First-principles data

amorphous Ge27Sb13Se40S20 by r²SCAN (remark: a learned potential made the glass) -> static dielectric constant 13.7
Ga–Zn–Zr–O glass (16.1 at.% Ga, 12.9 at.% Zn, 11.3 at.% Zr and 59.7 at.% O) by r²SCAN (remark: a learned potential made the glass) -> static dielectric constant 17.6
In–Sn–Al–O glass (15.3 at.% In, 13.4 at.% Sn, 8.6 at.% Al and 62.7 at.% O) by r2SCAN+rVV10 (remark: a learned potential made the glass) -> density 6.053 g/cm³, Young's modulus 126 GPa, mean coordination of the cations 5.47, mean bond length 2.055 Å, formation energy -2.08 eV/atom
CoFeB glass (atomic ratio Co:Fe:B = 57:21:22) by r²SCAN (remark: a learned potential made the glass) -> density 8.022 g/cm³, mean coordination 12.2, mean bond length 2.411 Å, formation energy 0.00348 eV/atom
Ta–La–Ti–O glass (17.2 at.% Ta, 12.4 at.% La, 2.9 at.% Ti and 67.5 at.% O) by r2SCAN with HSE06's shift (remark: a learned potential made the glass) -> computed Tauc gap 4.73 eV, refractive index at 633 nm 2.085
SiAsSe glass (atomic ratio Si:As:Se = 39:24:37) by r²SCAN (remark: a learned potential made the glass) -> static dielectric constant 8.79
NiMoLaP glass (atomic ratio Ni:Mo:La:P = 48:31:16:5) by r²SCAN (remark: a learned potential made the glass) -> density 8.331 g/cm³, mean coordination 11.4, mean bond length 2.788 Å, formation energy -0.0540 eV/atom
SnGeTeSe glass (atomic ratio Sn:Ge:Te:Se = 11:12:39:38) by r²SCAN (remark: a learned potential made the glass) -> static dielectric constant 18.8